Task: estimate the r²SCAN+rVV10 result for a single Os atom adsorbed on monolayer MoTe<sub>2</sub> (remark: this method missed its lab check on metal adatoms; the adatom is metastable, as it's lower once it enters or rearranges the surface).
Answer: energy change on adsorbing an isolated atom on the surface (negative if bound) -2.854 eV